| compound | system | functional | remark | In 1s XPS binding energy shift (initial-state approximation) referenced to the mean of all In sites in the defect-free film [eV] | initial-state ΔBE(In 1s) vs. the same atom without the defect [eV] |
|---|---|---|---|---|---|
| underdense amorphous InGaZnO₄ of density 4.75 g/cm³ | In atom (bonded to 5 O and 1 H; to 5 O without the defect; 2.21 Å from the defect) at interstitial H (charge -1; as H on metal; nearest metals Zn at 1.7 Å, In at 2.2 Å, In at 2.2 Å, Ga at 2.9 Å and In at 3.3 Å) | r²SCAN | not checked against measurements; a learned potential made the glass; usually not the lowest form at this charge; includes a lasting rearrangement of the glass; without the cell's charged background, about 0.2 eV higher per unit of positive charge; with the core hole its sign may differ | 0.17 | 0.03 |
| a-InZnO (In:Zn = 2:1) | In atom (bonded to 6 O; 3.56 Å from the defect) at an O vacancy holding two H (charge +2; as one H on metal and a hydroxyl; the missing O was bonded to 4 In; nearest metals In at 2.1 Å, In at 2.2 Å, In at 2.7 Å, In at 3.1 Å and In at 3.5 Å) | r²SCAN | not checked against measurements; a learned potential made the glass; without the cell's charged background, about 0.2 eV higher per unit of positive charge; with the core hole its sign may differ | 0.14 | 0.11 |